DFT results

Task: estimate the ωB97M-V//ωB97X-D3(BJ) result for gaseous GeHBr2 (name: dibromogermyl radical) (remark: not checked against measurements).
Answer: IE_v 8.94 eV, adiabatic ionization potential 7.94 eV, vertical electron affinity 2.28 eV, adiabatic electron affinity (AEA) 3.15 eV and negative-ion vertical detachment energy 3.71 eV